Simulation summary

formula, space group, system, theory, remark, result
a-InGaZnO4 obtained at a quenching rate of 270 K ps⁻¹, -, "Zn atom (bonded to 4 O; 3.94 Å from the defect) at an O vacancy (charge 0; the missing O was bonded to 2 In and 1 Zn; nearest metals Zn at 1.7 Å, In at 1.9 Å, In at 2.4 Å, Zn at 2.9 Å and Zn at 3.1 Å)", LAK on r²SCAN geometries, such values missed their lab check; a learned potential made the glass, ⁶⁷Zn quadrupole coupling constant (C_Q) -14.8 MHz
GaP (gallium monophosphide), -, "boron atom occupying a gallium lattice site, with 1 × 10²⁰ cm⁻³ of charge-neutral defects", r²SCAN + T-matrix and Boltzmann transport, this method missed its lab check, mean phonon-defect scattering rate at 0.5 THz (force-constant perturbation only) 0.0036 ns⁻¹; mean phonon-defect scattering rate at 1 THz (force-constant perturbation only) 0.062 ns⁻¹; mean phonon-defect scattering rate at 1.5 THz (force-constant perturbation only) 0.41 ns⁻¹; mean phonon-defect scattering rate at 2 THz (force-constant perturbation only) 2.1 ns⁻¹; mean phonon-defect scattering rate at 3 THz (force-constant perturbation only) 26 ns⁻¹
"clean, atomically flat CsCl-type NiAl(211) surface", -, 1×1 lateral periodicity, r2SCAN, -, first interlayer spacing relaxation (negative if contracted) -16.6 %
the gas-phase dissociation HfCl4(NCMe) → HfCl3(NCMe) + Cl, -, NCMe: acetonitrile, r²SCAN-D4//ωB97X-D3(BJ), not checked against measurements, BDE(0 K) 4.48 eV
one oxygen atom introduced into the amorphous Mo2C structure, -, "in one cell, at the most stable site, with nearby atoms Mo 2.06, Mo 2.08, Mo 2.16, Mo 2.21, Mo 2.37 Å away, without zero-point energy", RPBE on rescaled r²SCAN geometries, not checked against measurements; a learned potential made the glass, energy of solution per solute atom at the most favorable site with respect to gas-phase triplet O2 -1.93 eV
adlayer of dmbd on Ru/Si-terminated CsCl-type RuSi(110), -, "1.7 nm² cell, dmbd: 2,3-dimethylbutadiene", optB88-vdW//rev-vdW-DF2, not checked against measurements, "ΔE_ads per adsorbate (mean, 0.6 nm^-2, negative = exothermic) -1.42 eV; ΔE_ads per adsorbate (mean, 1.2 nm^-2, negative = exothermic) -1.36 eV; ΔE_ads per adsorbate (mean, 1.8 nm^-2, negative = exothermic) -1.19 eV; ΔE_ads per adsorbate (mean, 2.4 nm^-2, negative = exothermic) -1.08 eV"
Si (elemental silicon), -, "substitutional tellurium, most stable configuration of each charge state", DD-r²SCAN, -, "relaxation volume (charge state +1, electron reservoir at the VBM) 12.7 Å^3; relaxation volume (charge state +1, electron reservoir at the CBM) 9.9 Å^3; gradient of formation energy against tensile biaxial strain, (001) plane, charge +1, p-type limit (E_F at VBM) -99 meV/%; dE^f/dε under [110] uniaxial tension, charge state +1, E_F = E_V -46 meV/%"
hydrolysis of the B–F bond in [B(OH)3–F]⁻ by H2O in aqueous solution, -, "3 further explicit waters, in pure water, dissociative path", B3LYP-D4/C-PCM, this method missed its lab check, rise in G at 25 °C evaluated between the same two points as the ωB97M-V barrier 32.9 kJ/mol
amorphous In2O3, -, "O atom (bonded to 4 In at 2.05 to 2.23 Å), defect-free, quenched sample 4", r²SCAN with semicore states, "such values missed their lab check; a learned potential made the glass; the sign means little, as η is near 1", C_Q(¹⁷O) 1.88 MHz
monoclinic zirconium(IV) oxide, P2_1/c, "interstitial fluorine atom, most stable configuration of each charge state", r2SCAN, not checked against measurements, "lowest eigenvalue of the elastic dipole tensor in charge state -1, with the Fermi level at the VBM (positive for lattice expansion) 0.9 eV; median eigenvalue of P_ij for q = -1 and E_F = E_v (positive = lattice expansion) 3.4 eV; P_max(q = -1, E_F = E_VBM), largest eigenvalue of the elastic dipole tensor (positive = expansion) 6.6 eV"
adsorbate layer of CHC on CoSi2(111) with Si termination, -, supercell area of 1.12 nm², optB88-vdW//rev-vdW-DF2, not checked against measurements, "mean reaction energy per adsorbate for forming the adlayer from CH4(g) and H2(g), at 0.9 nm⁻² 3.26 eV; mean reaction energy per adsorbate for forming the adlayer from CH4(g) and H2(g), at 2.7 nm⁻² 3.27 eV; mean reaction energy per adsorbate for forming the adlayer from CH4(g) and H2(g), at 3.6 nm⁻² 3.29 eV; mean reaction energy per adsorbate for forming the adlayer from CH4(g) and H2(g), at 4.5 nm⁻² 3.39 eV; mean reaction energy per adsorbate for forming the adlayer from CH4(g) and H2(g), at 5.4 nm⁻² 3.50 eV; mean reaction energy per adsorbate for forming the adlayer from CH4(g) and H2(g), at 6.3 nm⁻² 3.57 eV"
single Cu adatom per surface supercell on Al-terminated θ-phase CuAl2(110), -, "cut with its top layer 1.35 Å above the next (Al) layer, termination variant 1, 163 Å² surface cell", r2SCAN, not checked against measurements, fraction of reflected electrons with conserved in-plane wavevector 0.91; interband reflection probability of electrons 0.18